Simulation summary

A vacancy of Hf in HfO2 (space group Pca21) (charge -1, spin 1/2, about C1 symmetry, nucleus: O with 1 O at 1.32 Å and 1 Hf at 2.40 Å, part of the defect and with the most spin) was studied in HSE06 hybrid DFT (remark: the state is in doubt; the electron may be partly the host's own), where its ¹⁷O isotropic hyperfine coupling constant equals -55.0 MHz, its oxygen-17 anisotropic hyperfine constant b, defined by A∥ = a + 2b equals -106 MHz, its ¹⁷O quadrupole coupling constant equals 17.0 MHz, its electric field gradient asymmetry parameter equals 0.65, its spin density integrated over the atom's Voronoi cell equals 0.617 electrons and its spin-up minus spin-down s occupation in the atom's PAW sphere equals 0.011 electrons. A Mg–C defect pair (MgSi–CO) in α-quartz silica (charge 0, spin 1, about C1 symmetry, nucleus: O with 2 Si at 1.61 to 1.62 Å, 3.09 Å from the atom with the most spin) was studied in HSE06 hybrid DFT (remark: the ground state is unsure), where its ¹⁷O isotropic hyperfine coupling constant equals -5.25 MHz, its oxygen-17 anisotropic hyperfine constant b, defined by A∥ = a + 2b equals -1.04 MHz, its ¹⁷O quadrupole coupling constant equals -5.48 MHz, its electric field gradient asymmetry parameter equals 0.15, its spin density integrated over the atom's Voronoi cell equals 0.017 electrons and its spin-up minus spin-down s occupation in the atom's PAW sphere equals 0.001 electrons.